Calculated properties

Q: What does r²SCAN give for the (210) surface of NbFeP (Pnma) (ending in P over Nb)?
A: The work function Φ is 4.35 eV.

Task: estimate the r2SCAN with HSE06 band edges result for H in an interstitial position in half-Heusler hafnium nickel tin (in the growth that favours it most).
Answer: formation energy (EF = Eg/2) 1.09 eV

Task: estimate the HSE06 result for the (0001) KPt2S3 surface (R-3m) (outermost layer K, subsurface 3 S, from the bulk band edges).
Answer: ionization energy 3.79 eV

Task: estimate the r2SCAN+rVV10 result for the (100) copper fluoroborate surface (C2/m) (outermost layer F, subsurface B, F and 2 F, from the bulk band edges).
Answer: CBM depth below vacuum 8.12 eV

Task: estimate the HSE06 result for N on Ge's site next to S on Ge's site in diamond-cubic Ge (Fd-3m).
Answer: binding energy of the complex (isolated defects minus complex) for (N_Ge–S_Ge) (q = +1) from N_Ge (q = 0) + S_Ge (q = +1) 2.29 eV

Task: estimate the r²SCAN result for the Mg–As complex (Mg_Ga–As_N) in wurtzite gallium(III) nitride (remark: As_N–Mg_Ga can rearrange into a lower defect).
Answer: lowest obtained energy ΔE_min at 3.23 Å defect spacing and charge -1, measured from the closest-pair configuration -0.44 eV, lowest obtained energy ΔE_min at 3.73 Å defect spacing and charge -1, measured from the closest-pair configuration -0.26 eV, lowest obtained energy ΔE_min at 3.74 Å defect spacing and charge -1, measured from the closest-pair configuration -0.23 eV and lowest obtained energy ΔE_min at 4.54 Å defect spacing and charge -1, measured from the closest-pair configuration -0.18 eV

Q: What does r2SCAN with HSE06 band edges give for the O vacancy in Sr2InTaO6 (P21/c) (site 4e at 0.33 0.23 0.04, in the growth that favours it most) (remark: further charges may be stable)?
A: The ΔEf(q = +2) with the Fermi energy at the VBM is -4.49 eV, the ΔEf(q = +1) with the Fermi energy at the VBM is -1.35 eV and the ΔEf(q = 0) with the Fermi energy at the VBM is 1.88 eV.

Task: estimate the HSE06 result for NaSbI4 (C2/m).
Answer: calculated Eg (monolayer) 2.40 eV

Q: What does r²SCAN give for the (112) gallium vanadate surface (Cmcm) (outermost layer 2 O, subsurface O, from the bulk band edges)?
A: The ionization energy is 8.38 eV.

Task: estimate the r²SCAN result for the (100) surface of Nb3Rh (Pm-3n) (ending in half a plane of Nb over Nb2Rh).
Answer: outward displacement of the outermost Nb atoms relative to the slab centre -0.20 angstrom

Q: What does r2SCAN+U give for the (010) BaNiO2 surface (Cmcm) (outermost layer Ba, subsurface 2 O)?
A: The outward displacement of the outermost Ba atoms relative to the slab centre is -0.14 angstrom.

Q: What does r²SCAN give for the (11-20) La6WO12 surface (R-3) (outermost layer La, subsurface O)?
A: The outward displacement of the outermost La atoms relative to the slab centre is -0.15 angstrom.

Task: estimate the r2SCAN with HSE06 band edges result for the Zn vacancy in zinc thiogallate (P-42m) (remark: further charges may be stable).
Answer: (2+/0) CTL above the VBM 0.79 eV, (2+/0) CTL below the CBM 2.38 eV, (−/2−) CTL above the VBM 1.68 eV and (−/2−) CTL below the CBM 1.50 eV

Q: What does r2SCAN+rVV10 with HSE06 band edges give for a Pm-on-La substitution in LaSb3Te6 (P21/m) (in the growth that favours it most)?
A: The formation energy (EF = Eg/2) is -0.08 eV.

Task: estimate the r2SCAN+rVV10 result for the (110) ordered Sn0.25Ge0.75Te surface (Pmn21) (outermost layer half a plane of Te, subsurface Ge).
Answer: E_surf 0.36 J m-2

Task: estimate the r2SCAN+rVV10 result for Ba2Pd2Zn (R-3m).
Answer: energy of exfoliation 29.2 meV Å⁻², E_exfoliation 99 meV atom⁻¹, exfoliation energy E_exf referenced to a more stable stacking sequence 33.4 meV Å⁻², N(EF) of the monolayer 0.38 per eV per atom and work function of the layer 2.51 eV